Computed values

1. RbErZnSe3 (space group Cmcm), arsenic replacing selenium: the study of a defect (r2SCAN+rVV10, against HSE06's band edges, with one trapped carrier's self-interaction removed) ΔHf of the defect at EF = E_VBM + Eg/2 in its most favorable growth limit 0.36 eV
2. ordered Cd0.8Zn0.2O (space group R3m): the study of doping limits (r2SCAN, against HSE06's band edges) depth of the n-type pinning level below the bottom of the conduction band -2.12 eV, p-type doping limit relative to the valence band maximum 0.78 eV